[DFT-PBEsol] SnCdSrH2 (P3m1), (11-20) face, 11.9 Å film: CBM depth below vacuum = 3.95 eV
[DFT-PBEsol] NbTaSb2 (Imm2), (100) face, 7.4 Å film: surface energy σ = 1.92 J/m^2